Simulation summary

| compound | case | theory | remark | distance from the attacked Ta to the leaving O [Å] | distance from the attacked Ta to the molecule's O [Å] | distance from the molecule's O to the transferred H [Å] | distance from the leaving O to the transferred H [Å] |
|---|---|---|---|---|---|---|---|
| amorphous-phase Ta₂O₅ | reaction Ta-O + H2O → Ta-OH + H-O of one molecule with one Ta-O bond, in the product state for one representative 2.05 Å Ta–O bond, attacked Ta initially coordinated by 6 O, leaving O by 3 Ta at 108° and 124° to that bond | r2SCAN+rVV10 | a learned potential made the glass; other bonds change too; the attacked bond doesn't fully break | 2.28 | 2.16 | 3.22 | 0.98 |